First-principles data

Compound & Space group & Theory & Result \\
\hline
NiIr2O5 & Cm, #8 & r2SCAN+U & mean atomic volume 10 Å^3/atom \\
La2Sn2O5 & P21/m & r2SCAN+rVV10 & mass density 6.32 g cm⁻³; E_compound − E_competing phases 70 meV atom⁻¹; crystal binding energy relative to isolated atoms 6.02 eV/atom \\